Q: What does one-shot HSE06 on r²SCAN+rVV10 orbitals and geometries give for an M-phase (P21/c) ZrO$_{2}$ (001) film with 6 layers of metal ions and vacuum on both sides (2×1 lateral cell (54 Å²), no adsorbates, 1 substitutional Hf at Zr sites, dopants in cation layer 1 from the surface) (remark: not checked against measurements)?
A: The solution energy (taking up monoclinic HfO2 and giving off monoclinic ZrO2) is 0.063 eV per Hf.